With DFT-r2SCAN, we obtain for Al<sub>9</sub>O<sub>3</sub>N<sub>7</sub> [R3m] a bulk modulus of 211 GPa.